Relaxed structures from a DFT study of the gas-phase ligand exchange Ir(acac)(cod) + Al(CH3)3 → Ir(CH3)(cod) + Al(acac)(CH3)2; acac: acetylacetonate, cod: 1,5-cyclooctadiene

They can include metastable forms and fragments. Learned potentials proposed many of the starting structures.

The products' complex (1 Al, 16 C, 28 H, 1 Ir and 2 O atoms, singlet), relaxed in ωB97X-D3(BJ):
48
pbc="F F F"
Ir 0.967 -0.871 -0.455
C 0.113 1.274 4.811
H 0.63 2.239 4.923
H 0.862 0.482 4.97
H -0.679 1.185 5.566
C -0.412 1.16 3.407
O 0.455 1.317 2.483
C -1.768 0.891 3.17
H -2.434 0.754 4.021
C -2.302 0.819 1.873
C -3.765 0.544 1.66
H -4.321 0.463 2.603
H -3.866 -0.394 1.093
H -4.194 1.347 1.041
O -1.613 0.981 0.812
C -0.963 -1.062 -1.389
H -1.723 -1.144 -0.607
C -0.211 -2.218 -1.677
H -0.434 -3.109 -1.079
C 0.434 -2.48 -3.035
H 0.414 -3.561 -3.243
H -0.17 -2.015 -3.83
C 1.891 -1.983 -3.099
H 2.552 -2.773 -2.705
H 2.203 -1.822 -4.147
C 2.142 -0.734 -2.273
H 3.189 -0.582 -1.985
C 1.31 0.394 -2.231
H 1.773 1.327 -1.899
C 0.058 0.556 -3.082
H -0.058 1.619 -3.344
H 0.194 0.026 -4.036
C -1.215 0.072 -2.364
H -1.646 0.905 -1.788
H -1.985 -0.226 -3.1
Al 0.235 1.118 0.653
C 0.562 2.888 -0.117
H 0.112 2.997 -1.119
H 0.12 3.672 0.522
H 1.637 3.116 -0.216
C 0.232 -1.706 1.306
H 0.444 -1.213 2.269
H 0.815 -2.653 1.328
H -0.833 -1.998 1.3
C 2.532 0.052 0.614
H 3.099 0.831 0.076
H 2.435 0.365 1.666
H 3.18 -0.849 0.653

An intermediate (1 Al, 16 C, 28 H, 1 Ir and 2 O atoms, singlet), relaxed in ωB97X-D3(BJ):
48
pbc="F F F"
Ir 0.281 -0.556 0.978
C -3.887 0.667 1.119
H -4.423 -0.291 1.027
H -3.661 0.816 2.186
H -4.536 1.473 0.754
C -2.598 0.553 0.338
O -1.76 -0.255 0.834
C -2.46 1.323 -0.84
H -3.242 2.063 -1.007
C -1.46 1.265 -1.82
C -1.438 2.314 -2.905
H -0.457 2.815 -2.886
H -1.529 1.818 -3.884
H -2.233 3.062 -2.794
O -0.533 0.394 -1.913
C 2.26 -0.725 0.31
H 2.384 -1.628 -0.294
C 2.209 -0.91 1.719
H 2.284 -1.946 2.072
C 2.671 0.144 2.723
H 3.107 -0.359 3.599
H 3.487 0.739 2.286
C 1.517 1.053 3.184
H 1.904 2.024 3.546
H 1.013 0.585 4.044
C 0.467 1.268 2.108
H -0.531 1.525 2.483
C 0.738 1.569 0.764
H -0.08 2.018 0.196
C 2.133 1.81 0.209
H 2.781 2.214 1.001
H 2.08 2.591 -0.565
C 2.729 0.531 -0.396
H 2.405 0.448 -1.445
H 3.833 0.573 -0.408
Al -0.397 -1.375 -1.378
C 1.044 -2.127 -2.485
H 1.4 -3.103 -2.113
H 0.645 -2.304 -3.5
H 1.925 -1.476 -2.601
C -2.201 -2.099 -1.735
H -2.898 -2.05 -0.882
H -2.131 -3.162 -2.029
H -2.681 -1.573 -2.58
C 0.009 -2.626 0.673
H -0.806 -3.092 0.094
H 0.93 -3.199 0.484
H -0.291 -2.8 1.728

The reactants' complex (1 Al, 16 C, 28 H, 1 Ir and 2 O atoms, singlet), relaxed in ωB97X-D3(BJ):
48
pbc="F F F"
Ir 0.214 0.593 0.64
C -4.049 1.573 0.761
H -4.657 0.653 0.746
H -3.981 1.934 1.795
H -4.552 2.315 0.125
C -2.677 1.239 0.235
O -1.783 1.029 1.091
C -2.496 1.182 -1.186
H -3.298 1.593 -1.8
C -1.46 0.563 -1.845
C -1.381 0.547 -3.342
H -0.497 1.133 -3.643
H -1.227 -0.483 -3.692
H -2.278 0.97 -3.811
O -0.464 -0.064 -1.247
C 2.075 1.035 -0.172
H 1.986 1.032 -1.266
C 2.131 -0.242 0.452
H 2.087 -1.106 -0.219
C 2.809 -0.501 1.795
H 3.247 -1.511 1.785
H 3.656 0.191 1.923
C 1.815 -0.382 2.965
H 2.333 -0.09 3.897
H 1.363 -1.367 3.156
C 0.683 0.58 2.659
H -0.238 0.397 3.229
C 0.859 1.894 2.138
H 0.052 2.61 2.338
C 2.228 2.513 1.875
H 2.971 2.076 2.56
H 2.196 3.587 2.112
C 2.646 2.315 0.409
H 2.26 3.151 -0.194
H 3.746 2.332 0.301
Al -0.435 -2.07 -1.278
C 1.208 -2.466 -2.309
H 1.664 -1.557 -2.743
H 1.992 -2.957 -1.706
H 0.992 -3.143 -3.155
C -2.158 -2.514 -2.16
H -3.008 -1.898 -1.816
H -2.408 -3.555 -1.886
H -2.154 -2.482 -3.263
C -0.482 -2.558 0.643
H -0.806 -3.615 0.705
H 0.488 -2.493 1.16
H -1.213 -1.982 1.237

The products' complex (1 Al, 16 C, 28 H, 1 Ir and 2 O atoms, singlet), relaxed in ωB97X-D3(BJ):
48
pbc="F F F"
Ir -0.771 -0.283 -1.108
C 1.21 -1.016 3.829
H 1.157 -0.057 4.366
H 1.842 -1.72 4.385
H 0.185 -1.413 3.767
C 1.712 -0.768 2.432
O 1.053 0.089 1.756
C 2.836 -1.451 1.944
H 3.347 -2.159 2.596
C 3.341 -1.234 0.653
C 4.574 -1.953 0.18
H 5.307 -1.212 -0.173
H 4.302 -2.581 -0.683
H 5.023 -2.578 0.962
O 2.81 -0.441 -0.195
C -1.842 -0.118 0.749
H -1.356 -0.758 1.491
C -2.678 -0.75 -0.194
H -2.761 -1.841 -0.122
C -3.84 -0.043 -0.886
H -4.26 0.724 -0.218
H -4.654 -0.765 -1.055
C -3.431 0.576 -2.235
H -4.131 1.382 -2.524
H -3.517 -0.194 -3.02
C -2 1.085 -2.259
H -1.563 1.166 -3.262
C -1.386 1.833 -1.245
H -0.513 2.423 -1.537
C -2.105 2.312 0.008
H -1.691 3.288 0.304
H -3.165 2.496 -0.227
C -1.969 1.329 1.184
H -2.819 1.44 1.883
H -1.063 1.574 1.76
Al 1.223 0.506 -0.05
C 0.045 -2.104 -0.515
H 1.126 -2.278 -0.639
H -0.246 -2.466 0.488
H -0.447 -2.783 -1.245
C 1.719 2.4 -0.092
H 2.653 2.566 0.474
H 1.887 2.775 -1.116
H 0.946 3.04 0.367
C 0.808 0 -2.479
H 1.823 -0.398 -2.32
H 0.379 -0.653 -3.268
H 0.901 1.01 -2.913
